Simulation summary

r²SCAN+rVV10//rev-vdW-DF2 predicts that SiH₂Cl adsorbed on the Cl-precovered (8.1 nm⁻²), Si-terminated (112) surface of tetragonal MoSi₂ (1.24 nm² cell) (remark: the same calculation in rev-vdW-DF2 missed its lab check on clean surfaces; the surface itself rearranges; the layer rearranges into a higher form than its reference, and a lower one may exist; an adsorbed state may be short-lived; the layer has a lower arrangement that the search missed; may include a further rebuilding of the surface) has a shift in adsorption energy vs. the clean surface (positive if weaker) of 1.26 eV.
rev-vdW-DF2 gives AlI₃ adsorbed on Al-terminated Al₃Ta(110) precovered with 15.1 F per nm² (1.4 nm² cell) (remark: this method missed its lab check on clean surfaces; the surface itself rearranges; the layer rearranges into a lower form than its reference; it may split as it lands; the layer has a lower arrangement that the search missed; the search may have missed a lower arrangement of the layer; may include a further rebuilding of the surface; it binds differently on the clean surface) a shift in adsorption energy vs. the clean surface (positive if weaker) of 2.13 eV.
r²SCAN+rVV10//rev-vdW-DF2 predicts that CHOH adsorbed on Ru(0001) precovered with 1.3 (Cp) per nm² (1.59 nm² cell) (remark: the same calculation in rev-vdW-DF2 missed its lab check on clean surfaces; an adsorbed state may be short-lived; the clean surface's cell may differ in width) has a shift in adsorption energy vs. the clean surface (positive if weaker) of 0.02 eV.
rev-vdW-DF2 gives MoOCl₃ adsorbed on the Mo(110) surface precovered with 10.7 × 10^14 NH/cm² (1.12 nm² cell) (remark: this method missed its lab check on clean surfaces; the layer rearranges into a higher form than its reference, and a lower one may exist; it may split as it lands; an adsorbed state may be short-lived) a shift in adsorption energy vs. the clean surface (positive if weaker) of 2.50 eV.
RPBE//rev-vdW-DF2 gives SiH₂I on IrSi(011) (axes b < a < c), Si termination, precovered with 8.9 Cl per nm² (1.57 nm² cell) (remark: the same calculation in rev-vdW-DF2 missed its lab check on clean surfaces; an adsorbed state may be short-lived) a shift in adsorption energy vs. the clean surface (positive if weaker) of 1.28 eV.
r²SCAN+rVV10//rev-vdW-DF2 predicts that AlCl3 adsorbed on Al/Ni-terminated NiAl(110) precovered with 2.4 acac per nm² (1.64 nm² cell, acac: acetylacetonate) (remark: the same calculation in rev-vdW-DF2 missed its lab check on clean surfaces; the clean surface's cell may differ in width) has a shift in adsorption energy vs. the clean surface (positive if weaker) of -0.09 eV.
RPBE//rev-vdW-DF2 gives H₂ on Cl-precovered Ir(111) (7.8 Cl/nm²) (1.03 nm² cell) (remark: the same calculation in rev-vdW-DF2 missed its lab check on clean surfaces; the search may have missed a lower arrangement of the layer; it binds differently on the clean surface) a shift in adsorption energy vs. the clean surface (positive if weaker) of 0.05 eV.
RPBE//rev-vdW-DF2 gives N2H4 adsorbed on Rh(211) precovered with 1.7 (EtCp) per nm² (1.78 nm² cell) (remark: the same calculation in rev-vdW-DF2 missed its lab check on clean surfaces; the clean surface's cell may differ in width) a shift in adsorption energy vs. the clean surface (positive if weaker) of 0.36 eV.
rev-vdW-DF2 gives AlH(CH₃)₂ adsorbed on the Al/Sc-terminated (111) surface of Al₃Sc precovered with 2.5 Me-amd per nm² (2.03 nm² cell, Me-amd: N,N'-dimethylacetamidinate) (remark: this method missed its lab check on clean surfaces; an adsorbed state may be short-lived; the clean surface's cell may differ in width) a shift in adsorption energy vs. the clean surface (positive if weaker) of 0.00 eV.
optB88-vdW//rev-vdW-DF2 predicts that SiH₂Cl₂ on Ni/Si-terminated NiSi(111) with 1.3 iPr-amd nm⁻² preadsorbed (1.54 nm² cell, iPr-amd: N,N'-diisopropylacetamidinate) (remark: the same calculation in rev-vdW-DF2 missed its lab check on clean surfaces; the clean surface's cell may differ in width) has a shift in adsorption energy vs. the clean surface (positive if weaker) of -0.19 eV.
r²SCAN+rVV10//rev-vdW-DF2 gives SiH₃Cl on PtSi(011) (axes b < a < c), Si termination, precovered with 17.7 Pt per nm² (1.58 nm² cell) (remark: the same calculation in rev-vdW-DF2 missed its lab check on clean surfaces; an adsorbed state may be short-lived; it may split as it lands; it binds differently on the clean surface) a shift in adsorption energy vs. the clean surface (positive if weaker) of -0.33 eV.
r²SCAN+rVV10//rev-vdW-DF2 predicts that SiH₂Cl₂* on Si-precovered Ni-terminated δ-Ni₂Si(100) (cell axes ordered b < a < c, 13.4 Si per nm²) (1.05 nm² cell) (remark: the same calculation in rev-vdW-DF2 missed its lab check on clean surfaces; it may split as it lands; it binds differently on the clean surface) has a shift in adsorption energy vs. the clean surface (positive if weaker) of 1.72 eV.
optB88-vdW//rev-vdW-DF2 predicts that SiH3N(CH3)2 adsorbed on Si-terminated Mo3Si(110) precovered with 14.8 F per nm² (1.35 nm² cell) (remark: the same calculation in rev-vdW-DF2 missed its lab check on clean surfaces; the surface itself rearranges; the layer rearranges into a lower form than its reference; an adsorbed state may be short-lived; it may split as it lands; may include a further rebuilding of the surface; it binds differently on the clean surface) has a shift in adsorption energy vs. the clean surface (positive if weaker) of 1.35 eV.
rev-vdW-DF2 predicts that I2 adsorbed on Si-terminated MnP-type RhSi(011) (axes b < a < c) precovered with 8.8 Cl per nm² (1.58 nm² cell) (remark: this method missed its lab check on clean surfaces; an adsorbed state may be short-lived) has a shift in adsorption energy vs. the clean surface (positive if weaker) of 0.45 eV.
RPBE//rev-vdW-DF2 predicts that atomic H adsorbed on Al-terminated RuAl(100) precovered with 9.3 Al per nm² (1.07 nm² cell) (remark: the same calculation in rev-vdW-DF2 missed its lab check on clean surfaces; the clean surface was searched harder than the layer) has a shift in adsorption energy vs. the clean surface (positive if weaker) of 0.23 eV.
r²SCAN+rVV10//rev-vdW-DF2 predicts that Co(acac)3 adsorbed on Si-terminated CoSi2(111) precovered with 2.0 acac per nm² (1.49 nm² cell, acac: acetylacetonate) (remark: the same calculation in rev-vdW-DF2 missed its lab check on clean surfaces; it binds differently on the clean surface) has a shift in adsorption energy vs. the clean surface (positive if weaker) of 0.27 eV.